r2SCAN+rVV10 predicts that MeOH adsorbed on bare tetragonal SrTiO3(001), SrO-ended (coverage 0.83 per nm², reacted: split into CH3O (on Sr) and H (on O), 1 O-H bond opened) (remark: the real surface's reconstruction is left out) has a nonlocal dispersion contribution to the adsorption energy of -0.15 eV.
r2SCAN+rVV10 gives InMe3 adsorbed on bare β-Si3N4(10-10) (coverage 0.76 per nm², reacted: split into InCH3 (on N) and 2 × CH3 (on Si), 2 In-C bonds opened) a nonlocal dispersion contribution to the adsorption energy of -0.40 eV.